DFT results

[GGA-PBE] CsTl2VS4 (Ama2): calculated density = 4.77 g cm⁻³, energy above the lowest-energy combination of other phases = 15 meV atom⁻¹, cohesive energy of the solid = 3.61 eV/atom
[r²SCAN] Th3Ge2 (P4/mbm, No. 127): calculated density = 10.50 g cm⁻³, energy above the lowest-energy combination of other phases = -4 meV atom⁻¹, cohesive energy of the solid = 5.87 eV/atom, electronic density of states at the Fermi level N(E_F) = 0.83 per eV per atom [measured: density = 10.54 g/cm³ (Th3Si2 type, X-ray)]
[GGA-PBE] NaCaP (F-43m, No. 216): calculated density = 2.00 g cm⁻³, cohesive energy of the solid = 2.99 eV/atom
[r²SCAN+U] Fe2MoO6 (P42/mnm, No. 136): calculated density = 5.26 g cm⁻³
[r²SCAN] D019 ZrNi3 (P63/mmc, No. 194): calculated density = 8.65 g cm⁻³, energy above the lowest-energy combination of other phases = -32 meV atom⁻¹, cohesive energy of the solid = 5.35 eV/atom, electronic density of states at the Fermi level N(E_F) = 0.33 per eV per atom [measured: density = 8.3 g/cm³]
[GGA-PBE] AgMnCrF6 (R3): calculated density = 4.28 g cm⁻³, energy above the lowest-energy combination of other phases = 85 meV atom⁻¹, cohesive energy of the solid = 4.12 eV/atom
[rev-vdW-DF2] TlAuO (Fmmm, No. 69): calculated density = 10.59 g cm⁻³, energy above the lowest-energy combination of other phases = 119 meV atom⁻¹, electronic density of states at the Fermi level N(E_F) = 0.05 per eV per atom
[r²SCAN] Cs2P4O11 (C2): calculated density = 2.65 g cm⁻³, energy above the lowest-energy combination of other phases = 58 meV atom⁻¹, cohesive energy of the solid = 4.98 eV/atom
[r²SCAN+rVV10] TaWSe4 (Pm, No. 6): calculated density = 8.86 g cm⁻³, energy above the lowest-energy combination of other phases = 14 meV atom⁻¹, cohesive energy of the solid = 5.35 eV/atom, electronic density of states at the Fermi level N(E_F) = 0.43 per eV per atom [measured: W0.50Ta0.50Se2 (alloy, CdCl2 type, R-3m): density = 8.999 g/cm³ (powder, X-ray density)]
[r²SCAN+U+rVV10] Cs4Bi2MnCl12 (R-3m, No. 166): calculated density = 4.01 g cm⁻³, energy above the lowest-energy combination of other phases = -1 meV atom⁻¹
[r²SCAN+rVV10] KSiBO4 (R-3m): calculated density = 2.79 g cm⁻³, cohesive energy of the solid = 6.10 eV/atom
[r²SCAN+rVV10] (NO2)IrF6 (P2/m, No. 10): calculated density = 4.71 g cm⁻³, energy above the lowest-energy combination of other phases = -51 meV atom⁻¹, cohesive energy of the solid = 3.61 eV/atom